Computed values

## reactant complex (MoO₂Br₂ + Si(OH)(OSiH₃)₃ → MoO(OSi(OSiH₃)₃)(OH)Br₂, gas phase), singlet; second reactant: a molecular model of a lone silanol; surface modeled: silica
ωB97M-V//ωB97X-D3(BJ) results
remark: not checked against measurements
enthalpy at 298 K relative to the separated reactants: -42.3 kJ/mol

## a-SiO₂, reaction Si-O + HBr → Si-Br + H-O of one molecule with one Si-O bond, one typical bond, r = 1.62 Å, θ(Si–O–Si) = 128°, nearest neighbors of attacked Si: 4 O, of leaving O: 2 Si
PBE0-D3(BJ) on r2SCAN+rVV10 geometries results
remark: the same calculation in r2SCAN+rVV10 missed its lab check on reaction energies; a learned potential made the glass
reaction energy (from the free gas and the empty glass, negative if favourable): 1.17 eV

## reaction Ni(iPr-amd)* → Ni(CH3CH(CH2)NC(CH3)NCH(CH3)CH3)* + H* on Al/Ni-terminated NiAl(110), iPr-amd: N,N'-diisopropylacetamidinate
harmonic transition-state theory on r2SCAN+rVV10//rev-vdW-DF2 results
remark: the same calculation in rev-vdW-DF2 missed its lab check on barriers; the barrier may be too low, as DFT didn't follow the whole path
log10 of the forward rate constant in s⁻¹ (200 °C): 6.3
log10 of the forward rate constant in s⁻¹ (300 °C): 7.4
log10 of the forward rate constant in s⁻¹ (400 °C): 8.2
log10 of the backward rate constant in s⁻¹ (300 °C, per site at unit coverages): 9.2

## C54 TiSi2(001) / 4 atomic planes of W2N (fcc metal with ordered N in half of its octahedral holes)(001) / C54 TiSi2(001) junction, bottom layer first, surface-cell ratio 7:8:7, strain ≤ 2.5%, close-packed rows twisted 14° at the lower interface and 14° at the upper, axes ordered a < b < c
r²SCAN results
remark: this method missed its lab check; an idealized interface; a layer is distorted or partly rebuilt; it has moments that may be an artifact
work of adhesion (between the W2N and the upper TiSi2): 3.63 J/m²